Calculated properties

At the r2SCAN+rVV10 level, Al$_2$Cu$_3$Ni$_2$ (C2/m) shows a D(E) averaged from about 0.4 eV below to about 0.4 eV above E$_F$ of 0.390 states/eV per atom.